| Compound | Case | Theory | Remark | Elastic constant C44 [GPa] | Elastic constant C55 [GPa] | Elastic constant C66 [GPa] |
|---|---|---|---|---|---|---|
| polar orthorhombic ZrO2 (space group Pca2_1) with 12.5% of the cations replaced by Y and 12.5% by Ta | zero stress, single Zr24Y4Ta4O64 SQS, single domain, axis 1 ∥ long axis, axis 3 ∥ P (fluorite reference) | PBEsol | not checked against measurements | 78 | 78 | 114 |
| Pca2₁ HfO2 with 6.25% Sc on cation sites, compensated by vacancies on 1.56% of O sites | ε_biax = +1%, (111) film, one Hf30Sc2O63 SQS, monodomain, axes: 1 long, 3 along P (P = 0 in fluorite) | r²SCAN+rVV10 | not checked against measurements | 88 | 83 | 122 |
| Pca2₁ HfO2 with 12.5% Sc on cation sites, compensated by vacancies on 3.12% of O sites | ε_biax = -2%, (111) film, one Hf28Sc4O62 SQS, monodomain, axes: 1 long, 3 along P (P = 0 in fluorite) | LDA | not checked against measurements | 80 | 63 | 107 |
| Pca2₁ ZrO2 with 9.38% Ca on cation sites, compensated by vacancies on 4.69% of O sites | zero stress, single Zr29Ca3O61 SQS, single domain, axis 1 ∥ long axis, axis 3 ∥ P (fluorite reference) | PBEsol | not checked against measurements; the polar phase is strongly distorted | 62 | 60 | 74 |